La2InS4Cl (space group C2/m) | r2SCAN | density: 4.880 g/cm³ | mean distance to the nearest neighbour: 2.742 Å | lattice constant a: 12.36 Å | lattice constant b: 4.049 Å | lattice constant c: 8.191 Å | β of the conventional cell: 112.5 °
Sr2LaTaO6 (space group R-3) | PBEsol (remark: doubtful) | hole mass (harmonic mean over directions): 3.120 m_e
CaZnAuAl (space group Cmc21) | r2SCAN | electron-phonon coupling constant λ: 0.439 | electrons' mean free path at 300 K: 7.969 nm
MgHgO2 (space group R-3m) | optB88-vdW | volume: 13.9 Å³ per atom
RuSi2 (space group I4/mcm) | OFR2 | formation energy: -0.27 eV per atom; vs experiment: RuSi2 (phase not stated): formation enthalpy = -16 kcal/mol, or -0.231 eV/atom (298 K)
Al5P4As (space group Imm2) | PET-MAD-S 1.6 (machine-learned potential) | bulk modulus: 77 GPa
Ga2Al5P4Sb3 (space group R3m), (11-20) biaxial strain, ε = +3% | r2SCAN (remark: without LO-TO splitting) | highest zone-center phonon: 423 cm⁻¹
Ti8Mo2NiPt (space group I4/mmm), (100) biaxial strain, ε = -1.5% | EAM (force field) (remark: without LO-TO splitting) | highest zone-center phonon: 310 cm⁻¹
HgAlSBr (space group P3m1), at the lattice parameters of HgAlSCl | HSE06+D3 (remark: without LO-TO splitting) | highest zone-center phonon: 523 cm⁻¹
Hf2TiC3 (space group I4/mmm) | LDA | density of states within about 0.2 eV of the Fermi level: 0.142 states/eV per atom
BeHgS2 (space group Pmc21) | r2SCAN | mean electronic relative permittivity: 6.630 | long-wavelength refractive index (mean over directions): 2.575
KSrAs (space group F-43m) | r2SCAN | volume: 36.2 Å³ per atom
Na4BeAs2 (space group R-3m) | SevenNet-l3i5 (machine-learned potential) | volume: 25.9 Å³ per atom
Ir4GeSi (space group P4/mmm) | r2SCAN | density: 15.79 g/cm³ | mean distance to the nearest neighbour: 2.441 Å | lattice constant a: 4.006 Å | lattice constant c: 5.695 Å | mean distance from the Ir site to its 9 nearest neighbours: 2.658 Å
Pb3CdSTe3 (space group R3m) | PET-OMAD-S (machine-learned potential) | bulk modulus: 46 GPa
MgSbS2Cl (space group C2/m) | HSE06 | calculated band gap: 2.72 eV
Ge5Si (space group Imm2) | r2SCAN | volume: 22.3 Å³ per atom
HgTl2PbBr4 (space group C2/m) | evGW0@r2SCAN | calculated smallest direct gap: 3.615 eV
SrCaNBr (space group R3m) | PBEsol | shear modulus (Hill average): 33.40 GPa | Young's modulus (Hill average): 83.33 GPa | elastic constant C11: 107.0 GPa | elastic constant C12: 34.64 GPa | elastic constant C13: 28.28 GPa
CuAsO4 (space group I-4) | r2SCANh | calculated band gap: 1.82 eV
Zr4InAl (space group P-6m2) | MACE-MPA-0 (machine-learned potential) | bulk modulus: 103 GPa
K3TaSe3S (space group Cm) | PET-OMAD-S (machine-learned potential) | formation energy: -1.10 eV per atom
CdZnSSe (space group P3m1) | r2SCAN (remark: without LO-TO splitting) | highest zone-center phonon: 329 cm⁻¹
ZnTlAlSe3Te (space group P1), (001) in-plane biaxial strain of -1.5%, no out-of-plane cell relaxation | HSE06 | mean distance to the nearest neighbour: 2.480 Å | shortest distance from Se to its first shell of neighbours: 2.397 Å | longest distance from Se to its first shell of neighbours: 2.680 Å